Simulation summary

Sr2SiF8 in C2/m was studied in r2SCAN+D3(BJ), where its volume equals 14.0 Å³/atom.